Simulation summary

r2SCAN-D4/SMD//B3LYP-D4 gives aqueous H2O2 oxidation, with HCl participating, of the Si–Ge bond in a cluster mimicking SiGe (SiH3-GeH3) (3 further explicit waters, etchant at 1 mol/L, its parts already together, one-step oxidation) (remark: this method missed its lab check) a Gibbs energy of the reactant complex relative to the separated reactants (25 °C) of 30.1 kJ/mol, a Gibbs energy of the transition state relative to the separated reactants (Si-O forms, Ge-O forms, Si-Ge breaks, O-O breaks and 2 H transfers, 25 °C) of 97.5 kJ/mol and a Gibbs energy of the product complex relative to the separated reactants (25 °C) of -402.1 kJ/mol. ωB97M-V/C-PCM//B3LYP-D4 gives the aqueous cleavage of the Si-Ge bond of SiH(OH)2-GeH3 (a cluster model of SiGe) by NH2O⁻ (3 further explicit waters, etchant at 1 mol/L, associative path) (remark: this method missed its lab check) a Gibbs energy of the reactant complex relative to the separated reactants (25 °C) of -36.4 kJ/mol, a Gibbs energy of the first transition state relative to the separated reactants (Si-O forms, 25 °C) of 4.6 kJ/mol, a Gibbs energy of the first intermediate relative to the separated reactants (adduct, 25 °C) of -20.7 kJ/mol, a Gibbs energy of the second transition state relative to the separated reactants (Si-Ge breaks, 25 °C) of -20.5 kJ/mol, a Gibbs energy of the second intermediate relative to the separated reactants (with the bond broken and a new group on the center, 25 °C) of -62.9 kJ/mol and a Gibbs energy of the third transition state relative to the separated reactants (H transfer, 25 °C) of -45.9 kJ/mol. ωB97M-V/SMD//B3LYP-D4 predicts that the Si–O cleavage reaction SiF3–OHf(OH)3 + F⁻ in water (hafnium silicate cluster model) (3 further explicit waters, etchant at 1 mol/L, associative path) (remark: this method missed its lab check; includes the metal's uptake of water; the metal may hold too few waters; forms with a further bridge, which can be much lower, were left out) has a Gibbs energy of the reactant complex relative to the separated reactants (25 °C) of -43.8 kJ/mol, a Gibbs energy of the first transition state relative to the separated reactants (Si-F forms, 25 °C) of -36.6 kJ/mol, a Gibbs energy of the first intermediate relative to the separated reactants (adduct, 25 °C) of -61.1 kJ/mol, a Gibbs energy of the second transition state relative to the separated reactants (2 H transfers, 25 °C) of -18.5 kJ/mol, a Gibbs energy of the second intermediate relative to the separated reactants (adduct, 25 °C) of -39.1 kJ/mol and a Gibbs energy of the third transition state relative to the separated reactants (Si-O forms and H transfer, 25 °C) of -22.4 kJ/mol. PBE0-D3(BJ)/SMD//B3LYP-D4 predicts that the attack of F⁻(aq) that cleaves the Zr–O linkage in ZrF3–OSi(OH)3 (a molecular model of zirconium silicate) (3 further explicit waters, etchant at 1 mol/L, a path on which the metal first binds the new group) (remark: this method missed its lab check; includes the metal's uptake of water; the metal may hold too few waters; forms with a further bridge, which can be much lower, were left out) has a Gibbs energy of the reactant complex relative to the separated reactants (25 °C) of -74.5 kJ/mol, a Gibbs energy of the first transition state relative to the separated reactants (Zr-F forms, 25 °C) of -37.4 kJ/mol, a Gibbs energy of the first intermediate relative to the separated reactants (with the bond whole and a new group other than water on the metal, 25 °C) of -94.1 kJ/mol, a Gibbs energy of the second transition state relative to the separated reactants (2 H transfers, 25 °C) of -58.2 kJ/mol, a Gibbs energy of the second intermediate relative to the separated reactants (with the bond whole and a new group other than water on the metal, 25 °C) of -68.6 kJ/mol and a Gibbs energy of the product complex relative to the separated reactants (25 °C) of -74.2 kJ/mol. LC-ωPBE-D3(BJ)/SMD//B3LYP-D4 gives the reaction in which HF cleaves the Sn–N bond of SnF3-NHSn(OH)3, a model fragment of an oxidised tin nitride surface, in an aqueous medium (3 further explicit waters, etchant at 1 mol/L, a path on which the metal first binds the new group) (remark: this method missed its lab check; includes the metal's uptake of water; the metal may hold too few waters; forms with a further bridge, which can be much lower, were left out) a Gibbs energy of the reactant complex relative to the separated reactants (25 °C) of -153.1 kJ/mol, a Gibbs energy of the first transition state relative to the separated reactants (Sn-F forms and 2 H transfers, 25 °C) of -86.6 kJ/mol, a Gibbs energy of the intermediate relative to the separated reactants (with the bond whole and a new group other than water on the metal, 25 °C) of -190.6 kJ/mol and a Gibbs energy of the product complex relative to the separated reactants (25 °C) of -200.0 kJ/mol. ωB97M-V/C-PCM//B3LYP-D4 predicts that Si-Si bond oxidation in an aqueous medium with ClO⁻ as the oxidant (silicon represented by a SiHF2-SiH3 cluster) (3 further explicit waters, etchant at 1 mol/L, multistep oxidation) (remark: this method missed its lab check) has a Gibbs energy of the reactant complex relative to the separated reactants (25 °C) of 20.3 kJ/mol, a Gibbs energy of the first intermediate relative to the separated reactants (adduct, 25 °C) of 10.9 kJ/mol, a Gibbs energy of the second intermediate relative to the separated reactants (adduct, 25 °C) of -21.0 kJ/mol, a Gibbs energy of the third transition state relative to the separated reactants (Si-O forms, Si-Si breaks and O-Cl breaks, 25 °C) of 3.3 kJ/mol and a Gibbs energy of the product complex relative to the separated reactants (25 °C) of -524.0 kJ/mol. r2SCAN-D4/SMD//B3LYP-D4 predicts that SiH(SiH3)2-H + HF (Si-H cleavage in water, Si cluster model) (6 further explicit waters, etchant at 1 mol/L, associative path) (remark: this method missed its lab check) has a Gibbs energy of the reactant complex relative to the separated reactants (25 °C) of 29.5 kJ/mol, a Gibbs energy of the first transition state relative to the separated reactants (Si-F forms and 2 H transfers, 25 °C) of 77.0 kJ/mol, a Gibbs energy of the intermediate relative to the separated reactants (adduct, 25 °C) of 69.4 kJ/mol, a Gibbs energy of the second transition state relative to the separated reactants (Si-H breaks and H transfer, 25 °C) of 72.2 kJ/mol and a Gibbs energy of the product complex relative to the separated reactants (25 °C) of -18.9 kJ/mol. ωB97M-V/SMD//B3LYP-D4 gives Ge–Ge bond scission by HF2⁻ in water for the germanium model cluster GeH2(GeH3)–GeH3 (no further explicit waters, etchant at 1 mol/L, direct path with no adduct) (remark: this method missed its lab check; with so few waters the separated reactants lie too high, so the etchant seems too reactive) a Gibbs energy of the reactant complex relative to the separated reactants (25 °C) of 24.8 kJ/mol, a Gibbs energy of the first transition state relative to the separated reactants (Ge-F forms and Ge-Ge breaks, 25 °C) of 131.8 kJ/mol, a Gibbs energy of the intermediate relative to the separated reactants (with the bond broken and a new group on the center, 25 °C) of 120.6 kJ/mol, a Gibbs energy of the second transition state relative to the separated reactants (H transfer, 25 °C) of 124.6 kJ/mol and a Gibbs energy of the product complex relative to the separated reactants (25 °C) of 29.5 kJ/mol. ωB97M-V/C-PCM//B3LYP-D4 predicts that Si-O bond rupture in the Si(C6H5)(OH)2-OSiH3 model cluster by HF2⁻(aq), representing a low-k film or a silane monolayer (3 further explicit waters, etchant at 1 mol/L, associative path) (remark: this method missed its lab check) has a Gibbs energy of the reactant complex relative to the separated reactants (25 °C) of 9.0 kJ/mol, a Gibbs energy of the first transition state relative to the separated reactants (Si-F forms, 25 °C) of 51.8 kJ/mol, a Gibbs energy of the first intermediate relative to the separated reactants (adduct, 25 °C) of 33.4 kJ/mol, a Gibbs energy of the second intermediate relative to the separated reactants (adduct, 25 °C) of 39.0 kJ/mol, a Gibbs energy of the third transition state relative to the separated reactants (Si-O breaks, 25 °C) of 42.8 kJ/mol and a Gibbs energy of the product complex relative to the separated reactants (25 °C) of 9.2 kJ/mol. r2SCAN-D4/SMD//B3LYP-D4 gives aqueous HF2⁻ attack on the Si-H bond of Si(SiH3)F2-H, a cluster model of silicon, in the presence of NH4⁺ (3 further explicit waters, etchant at 1 mol/L, its parts already together, associative path) (remark: this method missed its lab check) a Gibbs energy of the reactant complex relative to the separated reactants (25 °C) of 22.9 kJ/mol, a Gibbs energy of the first intermediate relative to the separated reactants (adduct, 25 °C) of -7.5 kJ/mol, a Gibbs energy of the second transition state relative to the separated reactants (Si-F forms and H transfer, 25 °C) of 23.3 kJ/mol, a Gibbs energy of the second intermediate relative to the separated reactants (adduct, 25 °C) of 20.0 kJ/mol, a Gibbs energy of the third transition state relative to the separated reactants (Si-H breaks and H transfer, 25 °C) of 11.0 kJ/mol and a Gibbs energy of the product complex relative to the separated reactants (25 °C) of -119.6 kJ/mol. ωB97M-V/SMD//B3LYP-D4 gives the cleavage of the Si–O bond by HF in water for the SiF3-OSi(OH)3 cluster model of SiO2 (4 further explicit waters, etchant at 1 mol/L, associative path) (remark: this method missed its lab check) a Gibbs energy of the reactant complex relative to the separated reactants (25 °C) of 14.8 kJ/mol, a Gibbs energy of the first transition state relative to the separated reactants (Si-F forms and H transfer, 25 °C) of 24.6 kJ/mol, a Gibbs energy of the first intermediate relative to the separated reactants (adduct, 25 °C) of -12.9 kJ/mol, a Gibbs energy of the second transition state relative to the separated reactants (Si-O forms, 25 °C) of 12.5 kJ/mol, a Gibbs energy of the second intermediate relative to the separated reactants (adduct, 25 °C) of -1.1 kJ/mol and a Gibbs energy of the third intermediate relative to the separated reactants (adduct, 25 °C) of -12.2 kJ/mol. ωB97M-V/C-PCM//B3LYP-D4 gives the aqueous cleavage of the Si-O bond of Si(C(CH3)3)(CH3)2-OSiH3 (a cluster model of a silylated oxide or low-k film) by HF2⁻ (3 further explicit waters, etchant at 1 mol/L, direct path with no adduct) (remark: this method missed its lab check) a Gibbs energy of the reactant complex relative to the separated reactants (25 °C) of 33.7 kJ/mol, a Gibbs energy of the transition state relative to the separated reactants (Si-F forms, Si-O breaks and H transfer, 25 °C) of 113.2 kJ/mol and a Gibbs energy of the product complex relative to the separated reactants (25 °C) of 39.6 kJ/mol. ωB97M-V/C-PCM//B3LYP-D4 gives the aqueous cleavage of the In-N bond of In(OH)2(H2O)-NHIn(OH)2(H2O) (a cluster model of InN) by H3PO4 (3 further explicit waters, etchant at 1 mol/L, a path on which the metal first binds the new group) (remark: this method missed its lab check; includes the metal's uptake of water; the metal may hold too few waters; forms with a further bridge, which can be much lower, were left out) a Gibbs energy of the reactant complex relative to the separated reactants (25 °C) of -83.9 kJ/mol, a Gibbs energy of the first transition state relative to the separated reactants (In-O forms, 25 °C) of -84.4 kJ/mol, a Gibbs energy of the intermediate relative to the separated reactants (with the bond whole and a new group other than water on the metal, 25 °C) of -127.3 kJ/mol, a Gibbs energy of the second transition state relative to the separated reactants (In-N breaks and H transfer, 25 °C) of -44.5 kJ/mol and a Gibbs energy of the product complex relative to the separated reactants (25 °C) of -141.2 kJ/mol. r2SCAN-D4/SMD//B3LYP-D4 gives the cleavage of the Si–O bond by H3PO4 in water for the Si(OH)3-OSiH3 cluster model of SiO2 (6 further explicit waters, etchant at 1 mol/L, associative path) (remark: this method missed its lab check) a Gibbs energy of the reactant complex relative to the separated reactants (25 °C) of 11.7 kJ/mol, a Gibbs energy of the first transition state relative to the separated reactants (Si-O forms, 25 °C) of 52.3 kJ/mol, a Gibbs energy of the first intermediate relative to the separated reactants (adduct, 25 °C) of 44.6 kJ/mol, a Gibbs energy of the third transition state relative to the separated reactants (Si-O breaks, 25 °C) of 67.4 kJ/mol and a Gibbs energy of the product complex relative to the separated reactants (25 °C) of 26.7 kJ/mol. ωB97M-V/C-PCM//B3LYP-D4 gives the aqueous cleavage of the Si-O bond of Si(OSiH3)3-OH (a cluster model of SiO2) by water (helped by H2SO4) (3 further explicit waters, etchant at 1 mol/L, its parts already together, associative path) (remark: this method missed its lab check) a Gibbs energy of the reactant complex relative to the separated reactants (25 °C) of 18.3 kJ/mol, a Gibbs energy of the first transition state relative to the separated reactants (Si-O forms and H transfer, 25 °C) of 66.6 kJ/mol, a Gibbs energy of the intermediate relative to the separated reactants (adduct, 25 °C) of 62.5 kJ/mol, a Gibbs energy of the second transition state relative to the separated reactants (Si-O breaks and H transfer, 25 °C) of 69.4 kJ/mol and a Gibbs energy of the product complex relative to the separated reactants (25 °C) of 21.7 kJ/mol. ωB97M-V/SMD//B3LYP-D4 predicts that Si-Si scission of SiH2(NH2)-SiH3 by HF2⁻, aqueous phase, Si-rich SiN_x cluster model (3 further explicit waters, etchant at 1 mol/L, associative path) (remark: this method missed its lab check) has a Gibbs energy of the reactant complex relative to the separated reactants (25 °C) of 31.7 kJ/mol, a Gibbs energy of the first transition state relative to the separated reactants (Si-F forms, 25 °C) of 40.0 kJ/mol, a Gibbs energy of the first intermediate relative to the separated reactants (adduct, 25 °C) of -21.3 kJ/mol, a Gibbs energy of the second transition state relative to the separated reactants (Si-F forms, 25 °C) of 3.5 kJ/mol, a Gibbs energy of the second intermediate relative to the separated reactants (adduct, 25 °C) of -19.8 kJ/mol and a Gibbs energy of the third transition state relative to the separated reactants (Si-Si breaks, 25 °C) of 8.0 kJ/mol. ωB97M-V/SMD//B3LYP-D4 gives the aqueous cleavage of the Si-Si bond of Si(OH)F-Si on an edge of a ten-atom cage cut from silicon and capped with H, as on a (100) face (a cluster model of silicon) by F⁻ with NH4⁺ (3 further explicit waters, etchant at 1 mol/L, its parts already together, associative path) (remark: this method missed its lab check) a Gibbs energy of the reactant complex relative to the separated reactants (25 °C) of 15.1 kJ/mol, a Gibbs energy of the first intermediate relative to the separated reactants (adduct, 25 °C) of -3.4 kJ/mol, a Gibbs energy of the second transition state relative to the separated reactants (Si-Si breaks, 25 °C) of 21.7 kJ/mol, a Gibbs energy of the second intermediate relative to the separated reactants (with the bond broken and a new group on the center, 25 °C) of 18.9 kJ/mol, a Gibbs energy of the third transition state relative to the separated reactants (H transfer, 25 °C) of 20.2 kJ/mol and a Gibbs energy of the product complex relative to the separated reactants (25 °C) of -75.5 kJ/mol. ωB97M-V/SMD//B3LYP-D4 predicts that the aqueous cleavage of the Si-Ge bond of Si(OH)-Ge at a corner of a ten-atom cage cut from silicon and capped with H, as on a (111) face, with Si elsewhere (a cluster model of SiGe) by water (3 further explicit waters, in pure water, direct path with no adduct) (remark: this method missed its lab check) has a Gibbs energy of the reactant complex relative to the separated reactants (25 °C) of 13.6 kJ/mol, a Gibbs energy of the intermediate relative to the separated reactants (with the bond broken and a new group on the center, 25 °C) of 72.3 kJ/mol, a Gibbs energy of the second transition state relative to the separated reactants (H transfer, 25 °C) of 75.1 kJ/mol and a Gibbs energy of the product complex relative to the separated reactants (25 °C) of -42.7 kJ/mol. LC-ωPBE-D3(BJ)/SMD//B3LYP-D4 predicts that the aqueous AlCl2(H2O)-OAl(OH)2(H2O) + OH⁻ reaction (Al–O cleavage, Al2O3 cluster model) (3 further explicit waters, etchant at 1 mol/L, hydrolysis) (remark: this method missed its lab check; includes the metal's uptake of water; the metal may hold too few waters; forms with a further bridge, which can be much lower, were left out) has a Gibbs energy of the reactant complex relative to the separated reactants (25 °C) of -63.7 kJ/mol, a Gibbs energy of the transition state relative to the separated reactants (Al-O breaks, 25 °C) of -39.7 kJ/mol and a Gibbs energy of the product complex relative to the separated reactants (25 °C) of -60.8 kJ/mol. ωB97M-V/C-PCM//B3LYP-D4 gives the combined attack of HF and H3O⁺ on a GaF2(H2O)-OGa(OH)2(H2O) cluster representing Ga2O3 with Ga–O bond rupture in aqueous medium (3 further explicit waters, etchant at 1 mol/L, its parts already together, a path on which the metal first binds the new group) (remark: this method missed its lab check; includes the metal's uptake of water; the metal may hold too few waters; forms with a further bridge, which can be much lower, were left out) a Gibbs energy of the reactant complex relative to the separated reactants (25 °C) of -76.7 kJ/mol, a Gibbs energy of the first transition state relative to the separated reactants (Ga-F forms and H transfer, 25 °C) of -59.1 kJ/mol, a Gibbs energy of the first intermediate relative to the separated reactants (with the bond whole and a new group other than water on the metal, 25 °C) of -93.0 kJ/mol, a Gibbs energy of the second transition state relative to the separated reactants (H transfer, 25 °C) of -30.1 kJ/mol, a Gibbs energy of the second intermediate relative to the separated reactants (with the bond whole and a new group other than water on the metal, 25 °C) of -41.2 kJ/mol and a Gibbs energy of the third transition state relative to the separated reactants (Ga-O breaks and H transfer, 25 °C) of -33.2 kJ/mol. LC-ωPBE-D3(BJ)/SMD//B3LYP-D4 gives the aqueous oxidation of the Si-Si bond of SiH(SiH3)2-SiH3 (a cluster model of silicon) by HO2⁻ (no further explicit waters, etchant at 1 mol/L, multistep oxidation) (remark: this method missed its lab check; with so few waters the separated reactants lie too high, so the etchant seems too reactive) a Gibbs energy of the reactant complex relative to the separated reactants (25 °C) of 25.5 kJ/mol, a Gibbs energy of the intermediate relative to the separated reactants (adduct, 25 °C) of 5.0 kJ/mol, a Gibbs energy of the second transition state relative to the separated reactants (Si-O forms, Si-Si breaks and O-O breaks, 25 °C) of 42.5 kJ/mol and a Gibbs energy of the product complex relative to the separated reactants (25 °C) of -486.0 kJ/mol. ωB97M-V/SMD//B3LYP-D4 predicts that the aqueous Al(NH2)2(NH3)-NHAl(NH2)2(NH3) + HF2⁻ reaction (Al–N cleavage, AlN cluster model) (3 further explicit waters, etchant at 1 mol/L, a path on which the metal first binds the new group) (remark: this method missed its lab check; includes the metal's uptake of water; the metal may hold too few waters; forms with a further bridge, which can be much lower, were left out) has a Gibbs energy of the reactant complex relative to the separated reactants (25 °C) of -201.1 kJ/mol, a Gibbs energy of the first transition state relative to the separated reactants (Al-F forms, 25 °C) of -175.2 kJ/mol, a Gibbs energy of the intermediate relative to the separated reactants (with the bond whole and a new group other than water on the metal, 25 °C) of -214.8 kJ/mol, a Gibbs energy of the second transition state relative to the separated reactants (Al-N breaks, 25 °C) of -171.2 kJ/mol and a Gibbs energy of the product complex relative to the separated reactants (25 °C) of -233.3 kJ/mol. r2SCAN-D4/SMD//B3LYP-D4 predicts that the reaction in which H3PO4 cleaves the Ti–N bond of Ti(OH)3-NH2, a model fragment of an oxidised titanium nitride surface, in an aqueous medium (3 further explicit waters, etchant at 1 mol/L, a path on which the metal first binds the new group) (remark: this method missed its lab check; includes the metal's uptake of water; the metal may hold too few waters) has a Gibbs energy of the reactant complex relative to the separated reactants (25 °C) of -37.5 kJ/mol, a Gibbs energy of the intermediate relative to the separated reactants (with the bond whole and a new group other than water on the metal, 25 °C) of -68.2 kJ/mol, a Gibbs energy of the second transition state relative to the separated reactants (Ti-N breaks and H transfer, 25 °C) of -22.3 kJ/mol and a Gibbs energy of the product complex relative to the separated reactants (25 °C) of -80.2 kJ/mol. r2SCAN-D4/SMD//B3LYP-D4 predicts that neutral Si–N hydrolysis of SiF3-NHSiH3 (Si3N4 cluster model) in water (no further explicit waters, etchant at 1 mol/L, associative path) (remark: this method missed its lab check) has a Gibbs energy of the reactant complex relative to the separated reactants (25 °C) of 13.0 kJ/mol, a Gibbs energy of the first transition state relative to the separated reactants (Si-O forms and H transfer, 25 °C) of 93.0 kJ/mol, a Gibbs energy of the intermediate relative to the separated reactants (adduct, 25 °C) of -28.0 kJ/mol, a Gibbs energy of the second transition state relative to the separated reactants (Si-N breaks, 25 °C) of -11.1 kJ/mol and a Gibbs energy of the product complex relative to the separated reactants (25 °C) of -26.1 kJ/mol. r2SCAN-D4/SMD//B3LYP-D4 gives the aqueous cleavage of the Si-O bond of SiF3-OAl(OH)3⁻ (a cluster model of a silicate of Al) by F⁻ (3 further explicit waters, etchant at 1 mol/L, associative path) (remark: this method missed its lab check; continuum solvation is poor at so high a charge; includes the metal's uptake of water; the metal may hold too few waters; forms with a further bridge, which can be much lower, were left out) a Gibbs energy of the reactant complex relative to the separated reactants (25 °C) of 28.7 kJ/mol, a Gibbs energy of the first intermediate relative to the separated reactants (adduct, 25 °C) of -2.9 kJ/mol, a Gibbs energy of the second transition state relative to the separated reactants (Si-O forms, 25 °C) of 28.2 kJ/mol, a Gibbs energy of the second intermediate relative to the separated reactants (adduct, 25 °C) of 19.3 kJ/mol, a Gibbs energy of the third transition state relative to the separated reactants (2 H transfers, 25 °C) of 32.3 kJ/mol and a Gibbs energy of the third intermediate relative to the separated reactants (adduct, 25 °C) of 8.2 kJ/mol. LC-ωPBE-D3(BJ)/SMD//B3LYP-D4 predicts that the aqueous cleavage of the Si-N bond of Si(NH2)2(OH)-NHSiH3 (a cluster model of silicon nitride) by HF2⁻ (no further explicit waters, etchant at 1 mol/L, associative path) (remark: this method missed its lab check; with so few waters the separated reactants lie too high, so the etchant seems too reactive) has a Gibbs energy of the reactant complex relative to the separated reactants (25 °C) of 11.8 kJ/mol, a Gibbs energy of the first transition state relative to the separated reactants (Si-F forms, 25 °C) of 61.5 kJ/mol, a Gibbs energy of the first intermediate relative to the separated reactants (adduct, 25 °C) of -9.1 kJ/mol, a Gibbs energy of the second transition state relative to the separated reactants (H transfer, 25 °C) of 67.9 kJ/mol, a Gibbs energy of the second intermediate relative to the separated reactants (adduct, 25 °C) of 22.1 kJ/mol and a Gibbs energy of the product complex relative to the separated reactants (25 °C) of -24.3 kJ/mol. ωB97M-V/SMD//B3LYP-D4 predicts that the cleavage of the Ge–O bond by HCl in water for the Ge(OGeH3)2(OH)-OGeH3 cluster model of GeO2 (3 further explicit waters, etchant at 1 mol/L, its parts already together, associative path) (remark: this method missed its lab check) has a Gibbs energy of the reactant complex relative to the separated reactants (25 °C) of 7.6 kJ/mol, a Gibbs energy of the first transition state relative to the separated reactants (Ge-Cl forms and H transfer, 25 °C) of 22.7 kJ/mol, a Gibbs energy of the first intermediate relative to the separated reactants (adduct, 25 °C) of 12.8 kJ/mol, a Gibbs energy of the second intermediate relative to the separated reactants (adduct, 25 °C) of 13.3 kJ/mol, a Gibbs energy of the second transition state relative to the separated reactants (Ge-O breaks, 25 °C) of 23.2 kJ/mol and a Gibbs energy of the product complex relative to the separated reactants (25 °C) of 14.2 kJ/mol.